Calculated properties

With rev-vdW-DF2, we obtain for SnCa2S3 (Immm) (remark: doubtful: it includes the strain energy of another functional's geometry) a formation energy of -1.72 eV per atom.